Simulation summary

Formula	Symmetry	Case	Functional	Remark	Result	measured
rhombohedral NbSSe	#160	using the MoSSe cell parameters	PBE+D3(BJ)	-	⟨d_NN⟩ 2.478 Å; average Nb-site bond length (6 nearest neighbors) 2.502 Å	-
In6Se5S	-	nanosheet, uniaxial Δa/a_0 = +2% at fixed transverse dimensions, with a the shortest lattice vector	r2SCAN meta-GGA	-	⟨d_NN⟩ 2.626 Å; geometric thickness (center to center of the outermost atoms) 5.330 Å; shortest bond length from In to its first coordination sphere 2.540 Å; longest In–X distance (X = first-shell neighbor) 2.800 Å	-
willemite-II Si3N4	-	sheared by +2.25% between the [001] and [110] axes	HSE06@PBE	-	calculated band gap 5.37 eV	unstrained Si3N4 (amorphous): band gap = 5.0 eV (approximate value)
TiSeTe	-	sheet	HSE06 hybrid DFT	doubtful: this k-mesh is coarse for a metal	work function Φ 4.70 eV	-
TaV3O8	Cmmm	-	CHGNet 0.3.0 (machine-learned potential)	without LO-TO splitting	maximum zone-center phonon frequency (no LO-TO splitting) 757 cm^-1	-
spinel CdGa2O4	#227	uniaxially strained by -2% along [110]	GGA-PBE	-	atomic volume 11.8 Å^3/atom	-
monoclinic Ge2SSe3	#5	-	revPBE	-	calculated E_g^dir 1.921 eV	-
cubic NbW	#221	-	rSCAN	-	near-Fermi-level density of states (DOS, window half-width ≈ 0.2 eV) 0.586 states/eV per atom; mean Fermi velocity ⟨v_F⟩ 8.156 10⁵ m/s	-
anatase HfO2	#141	ε_biax = -1% in the (001) plane	GGA-PBEsol	doubtful	hole effective mass (harmonic mean over directions) 1.143 m_e	-
cubic MoRh3	#221	-	PBEsol+SOC	-	near-Fermi-level density of states (DOS, window half-width ≈ 0.2 eV) 0.927 states/eV per atom; mean Fermi velocity ⟨v_F⟩ 3.846 10⁵ m/s	-
hexagonal Pt2Ge	#194	-	MACE-MPA-0 (machine-learned potential)	-	atomic volume 15.7 Å^3/atom	-
LuPdZnAl	F-43m	-	GGA-PBE	-	second-order elastic constant C44 29.45 GPa; ν_H 0.393; longitudinal sound speed in the polycrystalline material 3.837 km/s; isotropic aggregate V_S 1.611 km/s; Debye temperature Θ_D from the average sound velocity 208.9 K	-
tetragonal Mn2SiO4	#121	-	GGA-PBE	not the ground state	calculated band gap 1.07 eV	-
ZrNbRu2Si2	Pm	-1% biaxial strain in the (010) plane	PET-OMat-S (machine-learned potential)	-	strain energy per atom 2.840 meV per atom; half-trace of the in-plane stress tensor (compression negative) -2.922 GPa	-
tetragonal CdPbAs2	#115	pressure: 2 GPa	PET-MAD-S 1.6 (machine-learned potential)	-	lowest zone-center optical phonon frequency (negative if imaginary) 31.83 cm^-1	-
BiInSe3	-	sheet, +0.75% biaxial strain in its plane	HSE06 hybrid DFT	doubtful	EA 4.45 eV	-
tetragonal ZnBi2TiO6	#99	-	GGA-PBE	-	lattice parameter a 5.301 Å; unit-cell parameter c 4.986 Å; calculated density 7.435 g cm⁻³; ⟨d_NN⟩ 1.978 Å; min. NN distance for Bi 2.317 Å	-
WSnTe4	P3m1	at 3 GPa	rev-vdW-DF2	doubtful: the result may have an error that comes from the set-up or the analysis	near-Fermi-level density of states (DOS, window half-width ≈ 0.2 eV) 0.557 states/eV per atom	-
trigonal MgCdZnS3	#156	ε_biax = +1.2% in the (0001) plane	GGA-PBEsol	-	effective mass of electrons 0.17 m_e	-
cubic K2SeBr6	#225	-	DFT-LDA	doubtful	hole effective mass (harmonic mean over directions) 0.875 m_e	-
CdSnO3	R32	-0.8% biaxial strain in the (11-20) plane	GGA-PBEsol	-	lattice parameter a 5.559 Å; unit-cell parameter c 14.30 Å; calculated density 7.206 g cm⁻³; ⟨d_NN⟩ 2.108 Å; shortest bond length from Sn to its first coordination sphere 2.060 Å; longest Sn–X distance (X = first-shell neighbor) 2.131 Å	unstrained CdSnO3 (perovskite type, Pnma): density = 7.615 g/cm³ (X-ray cell volume)
AlVSe4	Cmmm	at 5 GPa	DFT-LDA	-	atomic volume 19.4 Å^3/atom	-
tetragonal BaCo2Sb2	#129	-	GGA-PBE	-	ΔE_f -0.32 eV/atom	-
tetragonal LaNi2Ge2	#139	uniaxially strained by +0.5% along [001]	PET-OMat-S (machine-learned potential)	without LO-TO splitting	maximum zone-center phonon frequency (no LO-TO splitting) 233 cm^-1	-